| Crystal | Space group | lab value | Method | Net moment [μB/atom] |
|---|---|---|---|---|
| NpN | Fm-3m | saturation moment per atom = 0.7 μB (NaCl type, extrapolated to 0 K) | r²SCAN | 1.81 |